Task: estimate the r2SCAN ΔSCF on r2SCAN+rVV10 geometries result for a Xe atom (bonded to Cu of the surface) of reacted XeF2 (split into Xe (on Cu) and 2 × F (on Cu)) on bare Cu(100) (coverage 0.99 per nm²) (remark: not checked against measurements; other products may be lower).
Answer: E_B(Xe 3d5/2) + Φ(adsorbate-free surface) − E_B(Xe 3d5/2 of Xe bonded to 2 F in gas-phase XeF2) -4.86 eV, Xe 3d5/2 binding-energy shift excluding final-state relaxation, with the pre-adsorption surface work function added (reference: Xe bonded to 2 F in gas-phase XeF2) -2.75 eV and final-state (FS) term of the Xe 3d5/2 CLS (ref. Xe bound to 2 F in XeF2 gas, adsorbate-free surface WF added) -2.11 eV